{"compound": "Y2Pd3GaAl4", "space_group": "P-4m2", "method": "r²SCAN", "interband ε2 (0.5 eV)": 76, "interband ε2 (0.75 eV)": 53, "interband ε2 (1 eV)": 29, "interband ε2 (1.25 eV)": 20, "interband ε2 (1.5 eV)": 21, "interband ε2 (2 eV)": 10}
{"compound": "Cs2MnF5", "space_group": "P4/mmm, #123", "expt.": "Cs2MnF5 (phase not stated): Curie-Weiss temperature -345 K (magnetic susceptibility)", "method": "r2SCAN+U", "mean field temperature [K]": 145, "Curie Weiss temperature [K]": -147, "magnon bandwidth [meV]": 19, "fastest magnon speed [km/s]": 12, "slowest magnon speed [km/s]": 0.45}
{"compound": "RbBaPS4", "space_group": "Pnma, #62", "method": "r2SCAN+rVV10", "mean Bader basin volume (Rb) [Å³]": 28.8, "mean Bader basin volume (Ba) [Å³]": 26.1, "mean Bader basin volume (P) [Å³]": 9.8, "mean Bader basin volume (S) [Å³]": 32.0}
{"compound": "LiGeTaO5", "space_group": "C2/c", "method": "r²SCAN", "distance to the next valence band [eV]": 0.22}
{"compound": "PdPtAuTe4", "space_group": "Imma, #74", "method": "r2SCAN+rVV10", "electrons per atom (filled shells, Pd 4d)": 9.1, "band centre from the Fermi level (filled shells, Pd 4d) [eV]": -3.87, "electrons per atom (filled shells, Pt 5d)": 8.8, "band centre from the Fermi level (filled shells, Pt 5d) [eV]": -4.24, "electrons per atom (filled shells, Au 5d)": 9.7, "band centre from the Fermi level (filled shells, Au 5d) [eV]": -4.56}
{"compound": "Tl2V5O13", "space_group": "I4mm", "method": "r2SCAN+U", "volume [Å³ per atom]": 16.2}
{"compound": "Y2Ni4InSn3", "space_group": "P-4m2, #115", "method": "r²SCAN", "unscreened plasma energy of free electrons [eV]": 4.71, "least unscreened plasma energy over polarisations [eV]": 4.36, "lowest plasmon [eV]": 14.39, "plasmonic quality −ε1/ε2 at 633 nm": 0.24, "sunlight absorbed by an opaque piece [%]": 43, "daylight through a 10 nm film [%]": 39}
{"compound": "LiAgInF6", "space_group": "P42nm, #102", "method": "HSE06", "computed least direct gap [eV]": 2.64}